First-principles data

the reactant complex of the gas-phase abstraction Ni(tmeda)Cl2 + CH3 → Ni(CH3N(CH3)CH2CHN(CH3)CH3)Cl2 + CH4 (doublet; tmeda: tetramethylethylenediamine) was studied in r2SCAN-D4//ωB97X-D3(BJ) (remark: not checked against measurements; spin-contaminated), where its ΔH_298 with respect to the isolated reactants equals -8.4 kJ/mol.
the reactant complex of the gas-phase reaction HN(CH3)2 + cyclo[OSiH2OSiH2] → CH3N(CH3)SiH2OSiH2OH (singlet; second reactant: a molecular model of a siloxane ring of two Si; surface modeled: silica) was studied in ωB97M-V//ωB97X-D3(BJ) (remark: not checked against measurements), where its ΔH_298 with respect to the isolated reactants equals -66.0 kJ/mol.
Within ωB97M-V//ωB97X-D3(BJ), the complex formed between ZrCl4 and SiCl3 prior to the gas-phase abstraction yielding ZrCl3 and SiCl4 (doublet) (remark: not checked against measurements) is found to have a ΔH_298 with respect to the isolated reactants of -18.3 kJ/mol.
the reactant complex of the gas-phase reaction RuCp2 + Si(OH)4 → Ru(OSi(OH)3)Cp + CpH (singlet; second reactant: a molecular model of a silanol, in a model with no Si-H; surface modeled: silica) was studied in PW6B95-D3(BJ)//ωB97X-D3(BJ) (remark: not checked against measurements), where its ΔH_298 with respect to the isolated reactants equals -31.8 kJ/mol.